Compound, Space group, Method, Spin magnetic moment of Re [μB]
Cd2Re2O7, Fd-3m, r2SCAN+D4, 0.90